Within HSE06, tetragonal CdTa$_2$ in I4/mmm, #139 is found to have a frequency of the lowest Γ-point optical mode (negative values denote imaginary frequencies) of 140.9 cm^-1.
triclinic Sn$_2$Ba$_7$Li$_2$P$_{12}$O$_{40}$ in P$\bar{1}$, #2 was studied in MACE-MPA-0 (machine-learned potential), where its frequency of the lowest Γ-point optical mode (negative values denote imaginary frequencies) equals 39.21 cm^-1.
Within PBEsol, tetragonal In$_2$Ni$_3$AgZr$_2$ in P$\bar{4}$m2, #115 is found to have a frequency of the lowest Γ-point optical mode (negative values denote imaginary frequencies) of 50.68 cm^-1.
Within PBEsol, UH2O4 in Cmce, no. 64 (under biaxial strain of +1% in the (100) plane) is found to have a frequency of the lowest Γ-point optical mode (negative values denote imaginary frequencies) of 54.36 cm^-1, an average electronic part of the relative permittivity of 4.305 and a zero-frequency electronic refractive index (directional average) of 2.075. Experiment gives unstrained UH2O4 (β, Pbca) a refractive index of 1.735 (at 589 nm, least principal value).
Within r²SCAN, tetragonal Fe$_4$WV$_5$ in P4/mmm, #123 (remark: doubtful) is found to have a frequency of the lowest Γ-point optical mode (negative values denote imaginary frequencies) of 68.85 cm^-1.
RhAgPtNiAl4 in Pmmm was studied in PBEsol, where its frequency of the lowest Γ-point optical mode (negative values denote imaginary frequencies) equals 40.65 cm^-1.
trigonal ZrCuF$_6$ in P$\bar{3}$1c, #163 was studied in SevenNet-l3i5 (machine-learned potential), where its frequency of the lowest Γ-point optical mode (negative values denote imaginary frequencies) equals -86.04 cm^-1.
Within PET-OMat-S (machine-learned potential), cubic SnAu$_4$Ba in F$\bar{4}$3m, #216 is found to have a frequency of the lowest Γ-point optical mode (negative values denote imaginary frequencies) of 29.08 cm^-1.